Simulation summary

Formula; Symmetry; Functional; Volume [Å³/atom]
trigonal Ga₂AlBAs₄; P3m1; Hartree-Fock; 21.4
cubic ScPt₂In; Fm3̄m; SevenNet-0 (machine-learned potential); 18.0